Calculated properties

- Au2CuZrTe4 (space group I-42m, no. 121): r²SCAN density of states N(E) averaged over approximately E_F ± 0.2 eV 0.817 states/eV per atom
- HgN3 (space group P21/c), at 0.5 GPa: B1WC computed lowest direct bandgap 3.580 eV
- TiSnPtTe6 (space group Cm), -1.2% biaxial strain in the (010) plane: rev-vdW-DF2 cell volume per atom 27.9 Å^3/atom
- Ca2VO4 (space group Pbam, no. 55), ↑↓↑↓ spin stacking of (010) planes: rMS-RPBEl (remark: doubtful: it includes the strain energy of another functional's geometry) energy relative to the ferromagnetically initialized configuration 0.30 meV per V atom
- Hf3B2N (space group P-3m1, no. 164): r²SCAN ΔE_f -1.04 eV atom⁻¹
- W2VSnTe8 (space group P3m1, no. 156): rev-vdW-DF2 cell volume per atom 26.6 Å^3/atom
- Ta3Mo4 (space group I4/mmm, no. 139), keeping the Ta3V4 lattice: r²SCAN density of states N(E) averaged over approximately E_F ± 0.2 eV 0.487 states/eV per atom
- C6H2B2Br2Se4 (space group P-1, no. 2), keeping the C6H2B2Cl2Se4 lattice: r2SCAN+D3(BJ)-ATM m_e* 1.43 mₑ
- WNi2Si3 (space group R3m, no. 160): PET-OMat-S (machine-learned potential) (remark: without LO-TO splitting) ω_max(Γ) 377 1/cm
- PtFeCo6 (space group Cmmm, no. 65): GGA-PBEsol computed E_g 0.00 eV
- HfTaCr2C4 (space group R-3m, no. 166): PET-OMat-S (machine-learned potential) minimum optical phonon frequency ω_min at the Γ point (imaginary modes negative) 68.24 1/cm
- Ti3Ru (space group Fm-3m, no. 225), under 7.5 GPa pressure: SCAN total magnetic moment per atom 0.71 μB per atom
- KTlBr2 (space group R-3m, no. 166), keeping the KTlI2 lattice: r²SCAN G_VRH 4.85 GPa, Hill Young's modulus E_H 11.40 GPa, elastic constant C11 12.23 GPa, elastic constant C12 2.55 GPa, elastic constant C13 2.57 GPa
- ZrTiPd2Cu2Al2 (space group P-4m2, no. 115), +0.75% uniaxial deformation along [001]: r2SCAN-L density of states N(E) averaged over approximately E_F ± 0.2 eV 0.467 states/eV per atom, ΔE vs. the undeformed cell 0.271 meV atom⁻¹, axial stress under uniaxial loading (tensile positive) 0.444 GPa
- Pb4SSeTe2 (space group Imma, no. 74), Imma configuration, 62% heteroatomic pairs: GFN1-xTB (tight binding) transverse sound velocity v_t of the polycrystalline aggregate 2.286 km/s, θ_D from elastic constants 251.4 K
- Cs6TeSO8F2 (space group F-43m, no. 216): HSE computed E_g 4.16 eV